compound  space group  method  remark  formation energy from the elements [eV/atom]
Al2SSe2  Cm  LDA  doubtful: it includes the strain energy of another functional's geometry  -0.91